DFT results

formula	space group	system	method	remark	result
wurtzite ZnO	P63mc, no. 186	interstitial Fe atom (Fe_i), defect charge +2, spin magnetic moment 4 μB	r²SCAN	-	on-site force constant of Fe along the softest direction 8.2 eV/Å²; intermediate principal value of the onsite force-constant tensor Φii of the iron atom 9.3 eV/Å²; on-site force constant of Fe along the stiffest direction 18.0 eV/Å²
BN	F-43m, no. 216	Fe replacing B (FeB), defect charge -2, spin magnetic moment 3 μB	GGA-PBEsol	from a small supercell, whose images affect the defect strongly	Fe self-force constant (same in all directions) 26.2 eV/Å²
3C-SiC	-	Fe replacing C (FeC), charge state +3, 3 unpaired electrons, off-site Fe resembling a vacancy-interstitial pair	HSE	from a small supercell, whose images affect the defect strongly	on-site force constant of Fe along the softest direction 14.9 eV/Å²; intermediate principal value of the onsite force-constant tensor Φii of the iron atom 21.9 eV/Å²; on-site force constant of Fe along the stiffest direction 21.9 eV/Å²